DFT results

hexagonal intermetallic YSc2Mg6 (P6/mmm) | r2SCAN | resistivity–mean free path product along the worst axis: 19.5 ×10⁻¹⁶ Ω m²
trigonal CeMn(PO4)2 (P-3m1) | r2SCAN+U | number of 5d electrons per cerium atom in filled states: 1.3 | centroid of the occupied Ce 5d PDOS (E_VBM = 0): -4.42 eV | number of 4f electrons per cerium atom in filled states: 0.9 | centroid of the occupied Ce 4f PDOS (E_VBM = 0): -2.22 eV | number of 3d electrons per manganese atom in filled states: 5.1 | centroid of the occupied Mn 3d PDOS (E_VBM = 0): -1.99 eV
triclinic Rb4CdSi2O7 (P-1) | r2SCAN shifted to the HSE06 gap | refractive index n for 589 nm light polarised at 19° to the c axis: 1.60 | real part of the refractive index at 589 nm with the electric field 12° off the a axis: 1.61 | refractive index at 589 nm in a direction 46° from the b axis: 1.66
orthorhombic BaAu2Te2 (barium gold telluride) (Pnma) | r2SCAN+rVV10 shifted to the HSE06 gap | n(0): 3.58 | electronic dielectric constant: 12.8 | 589 nm refractive index: 4.15 | static electronic birefringence: 0.188 | birefringence at 589 nm: 0.948 | lowest photon energy with direct absorption coefficient α_dir ≥ 1 μm⁻¹: 0.92 eV
tetragonal intermetallic Zr4RuIr3 (I4/mmm) | r2SCAN | λ at the reflectance dip: 440 nm | dip reflectance: 44 %
tetragonal ordered Rb0.75K0.25O2 (I-42m) | r2SCAN | EFG Vzz (K): -0.37 ×10²¹ V/m² | asymmetry parameter η of the K EFG tensor: 0.04 | K quadrupolar coupling constant CQ (absolute value): 0.537 MHz | highest ν_NQR(K): 0.269 MHz
Fr2Pt3O8 (C2/m) | r2SCAN | calculated band gap: 0.00 eV
tetragonal intermetallic Sr8Ca (I4/mmm) | r2SCAN | bare plasma frequency ωpl: 3.08 eV | square root of the mean-square Fermi velocity: 5.46 ×10⁵ m/s | resistivity–mean free path product (ρλ): 29.4 ×10⁻¹⁶ Ω m² | ωp,min: 3.05 eV | ħω_p (max): 3.12 eV | ρλ along the most favorable axis: 28.5 ×10⁻¹⁶ Ω m²
triclinic Sr2La2MgRu3O12 (P1) | r2SCAN | shear modulus μ: 77.3 GPa | tensile modulus: 201 GPa | Poisson's ratio σ: 0.30 | mass density: 6.59 g/cc | bulk modulus (K): 169 GPa | A^U: 0.18
NdAg2In (Fm-3m) | r2SCAN (remark: metallic, and in good metals electrons carry most of the heat) | electronic heat conductivity λe at 300 K by the Wiedemann–Franz–Lorenz law: 26 W/(m K) | Pugh ratio (K/G): 3.21 | vl: 3.55 km s⁻¹ | shear wave velocity: 1.67 km s⁻¹ | mean sound velocity vm: 1.88 km s⁻¹ | Debye characteristic temperature: 199 K | κL,min: 0.48 W/(m K)
orthorhombic Ag2NiCl6 (silver nickel chloride) (Pnnm) | HSE06 | maximum absolute local magnetic moment on Ni (atomic-sphere integration): 1.68 μ_B | maximum absolute local magnetic moment on Ag (atomic-sphere integration): 0.36 μ_B | maximum absolute local magnetic moment on Cl (atomic-sphere integration): 0.14 μ_B
orthorhombic ordered K0.5Li0.5PuO2 (Cmcm) | r2SCAN | Li–O nearest-neighbor distance: 1.91 Å | Pu–O nearest-neighbor distance: 2.32 Å | K–O nearest-neighbor distance: 2.92 Å
tetragonal intermetallic YPd8Cu4 (I4/mmm) | r2SCAN | atomic volume: 14.9 Å^3/atom
triclinic TlMnGe2Cl8 (P-1) | HSE06 | calculated minimum direct band gap: 1.58 eV | calculated band-gap energy (incl. SOC): 1.57 eV
HfTiFe4 (F-43m) | r2SCAN | shear modulus μ: 93.1 GPa | tensile modulus: 232 GPa | Poisson's ratio σ: 0.24 | mass density: 8.96 g/cc | bulk modulus (K): 151 GPa | A^U: 0.15
rhombohedral VHSeS (R3m) | r2SCAN+rVV10 | ΔE(VB1–VB2): 0.67 eV